DFT results

Q: What does an optimally tuned hybrid with spin-orbit coupling give for In2ICl [R-3m]?
A: The calculated band gap is 1.57 eV.

Task: estimate the PBEsol, harmonic result for TaNbSn [No. 107].
Answer: mean force constant of Sn by PBEsol 162 N/m

Q: What does r2SCAN+rVV10 give for Rb3InO3 [No. 176]?
A: The net magnetic moment is 0.00 μB per atom.

Q: What does r2SCAN meta-GGA give for K3YF6 [Fm-3m]?
A: The net magnetic moment is 0.00 μB per atom.

Q: What does r2SCAN+rVV10 give for Ca2CdAs2 [No. 36]?
A: The density is 4.54 g/cm³, the energy above competing phases is -51 meV/atom and the cohesive energy is 3.50 eV/atom.

Task: estimate the r2SCAN meta-GGA result for LuOI (lutetium oxyiodide) [No. 129].
Answer: net magnetic moment 0.00 μB per atom

Q: What does r2SCAN+rVV10 with independent particles and HSE06's gap, at long wavelengths give for Cd2Cl5(CN) [No. 8]?
A: The long-wave birefringence by independent particles is 0.510 and the long-wave refractive index by independent particles is 1.78.

Task: estimate the a calculation of effective masses (r2SCAN on HSE06's structure, without spin-orbit coupling) result for SrTiN2 [No. 129] (remark: or more).
Answer: electron mass in the heaviest direction 50 mₑ

Task: estimate the r2SCAN+D4 result for LiCuS [Cmme].
Answer: net magnetic moment 0.00 μB per atom

Q: What does r2SCAN meta-GGA give for rock-salt SrTe [Fm-3m]?
A: The net magnetic moment is 0.00 μB per atom.

Q: What does r2SCAN, of the electrons alone, at long wavelengths give for PbLa2S4 [No. 122]?
A: The refractive index is 2.880 and the birefringence is 0.048.

Task: estimate the isotropic Eliashberg theory in PBEsol result for SrCoSn3 [No. 107].
Answer: superconducting temperature by isotropic Eliashberg theory 0.0 K

Q: What does anisotropic Eliashberg theory in PBEsol give for LaThBe4Si4 [No. 123]?
A: The superconducting temperature by anisotropic Eliashberg theory is 3.2 K.

Experimentally, AlPO4 (α, berlinite) has a formation enthalpy of -1733.8 kJ/mol (298.15 K).
Q: What does r2SCAN meta-GGA give for CrVO4-type aluminum phosphate?
A: The formation energy is -2.81 eV per atom.

Task: estimate the r2SCAN+rVV10 result for SrMg2In2 [No. 139].
Answer: share of sunlight that a flat surface absorbs 41 % and plasmonic quality −ε1/ε2 at 300 nm 0.93

Task: estimate the r2SCAN+rVV10 result for AcBiI [No. 63].
Answer: volume 39.0 Å³ per atom

Task: estimate the r2SCAN meta-GGA result for Y(CO3)(OH) [No. 38].
Answer: volume 13.0 Å³ per atom

Task: estimate the the Bethe-Salpeter equation for an X-ray absorption spectrum (on r2SCAN's bands) result for Be(NO3)2 [No. 122].
Answer: cross-section at the first peak of the Be K edge by the Bethe-Salpeter equation 0.900 Mb

Task: estimate the r2SCAN, for the best-conducting or the mean polarisation result for KBaSb2O6 [Fm-3m].
Answer: photon energy at which transitions between bands give an ε2 of 1 for the best-conducting or the mean polarisation 3.90 eV and energy of the lowest plasmon for the best-conducting or the mean polarisation 2.03 eV

Q: What does DFT (PBEsol) give for BaCoIrGe2 [I-4m2]?
A: The volume is 19.8 Å³ per atom.

Task: estimate the r2SCAN+rVV10 result for Au3Sc2InO6 [No. 193].
Answer: formation energy -2.02 eV per atom

Q: What does DFT (PBEsol) give for B2 LuAu?
A: The logarithmic mean energy of the phonons that couple is 6.6 meV, the London penetration depth without defects is 40 nm, the coherence length without defects is 2863 nm and the product of λ and the phonons' mean square energy is 29 meV².

Task: estimate the r2SCAN, of the electrons alone, at long wavelengths result for rhombohedral Bi2Se3 [R-3m].
Answer: birefringence 0.891 and refractive index 3.974

Task: estimate the r2SCAN+rVV10 result for CsSbO2 [No. 57].
Answer: formation energy -1.66 eV per atom